At the r2SCAN level, a (001)-oriented surface of Ho3Ag4Sn4 intermetallic (Immm) (outermost layer HoSn2, subsurface Ho) shows an E<sub>vac</sub> − E<sub>F</sub> of 4.60 eV.
According to r2SCAN, the (110) surface of Ti5Si2P2 (Cmce) (ending in Si over Ti) has an E<sub>vac</sub> − E<sub>F</sub> of 3.95 eV.
At the r2SCAN+rVV10 level, Bi<sub>2</sub>MnEr<sub>6</sub> (10-10) (P-62m, #189) (terminated by Er over Bi) shows an E<sub>vac</sub> − E<sub>F</sub> of 3.42 eV.
At the r2SCAN level, the (001) surface of Ba2Zr6O13 (C2/m) (ending in Zr over O and O) shows an E<sub>vac</sub> − E<sub>F</sub> of 3.24 eV.
At the r2SCAN level, AlCuPdSr (10-14) (R3m, #160) (terminated by Pd over SrAl) shows an E<sub>vac</sub> − E<sub>F</sub> of 3.32 eV.
According to r2SCAN, the (001) surface of Y5Ir2O12 (C2/m) (ending in half a plane of Ir over 2 O) has an E<sub>vac</sub> − E<sub>F</sub> of 5.82 eV.
According to r2SCAN, the (100) surface of Ca2Au3GaAl4 (P-4m2) (ending in CaAu2Al2 over CaAuGaAl2) has an E<sub>vac</sub> − E<sub>F</sub> of 4.00 eV.
According to r2SCAN+rVV10, Bi<sub>4</sub>La<sub>8</sub>SbTe<sub>3</sub> (0001) (R-3m, #166) (terminated by a half layer of La over 4 Bi) has an E<sub>vac</sub> − E<sub>F</sub> of 1.80 eV.